First-principles data

1. rhombohedral As1 Cd1 Ga1 S1 (space group R3m): r2SCAN meta-GGA electron Frohlich coupling 0.177, electron polaron binding 6.3 meV, electron polaron mass 0.078 m_e, hole Frohlich coupling 0.411, hole polaron binding 15 meV, hole polaron mass 0.48 m_e
2. Zn2NI (space group Pnma), at 300 K: r2SCAN meta-GGA median free path (heat carriers) 5.9 nm, median speed (heat carriers) 2.1 km/s, median lifetime (heat carriers) 2.8 ps
3. AgS2O6F2 (space group P21/c): r2SCAN meta-GGA nearest neighbours (S–O) 1.43 Å, nearest neighbours (S–F) 1.56 Å, nearest neighbours (Ag–O) 2.16 Å
4. GeAs4Se8 (space group F-43m): r2SCAN and r2SCAN+rVV10 highest polar longitudinal frequency 272 cm-1